Calculated properties

When Zn_Al near the a-Al2O3/a-InGaZnO4 interface (0.4 Å from interface 2 in a-Al2O3, coordinated by 4 O) is calculated with TASK (remark: one site in one model; shallow levels aren't counted), the equilibrium trap charge state with E_F at E_v of a-InGaZnO4 is 0.00 e and the stable charge state with the Fermi level at the conduction band minimum of a-InGaZnO4 is -1 e.